At the CCSD(T)//ωB97X-D3(BJ) level, the gas-phase ion-pair formation e⁻ + BF3(PMe3) → BF2(PMe3)⁺ + F⁻ + e⁻ (remark: not checked against measurements) shows a thermochemical onset at 0 K of 8.46 eV.
At the ωB97M-V//ωB97X-D3(BJ) level, the gas-phase dissociative electron attachment e⁻ + RhCp(NCMe) → RhCp⁻ + MeCN (NCMe: acetonitrile) (remark: not checked against measurements) shows a thermochemical onset at 0 K of 0.81 eV.